rVV10 run on trigonal HfVS2Se2 (P-3m1) finished: net magnetic moment μ = 0.2 μB per atom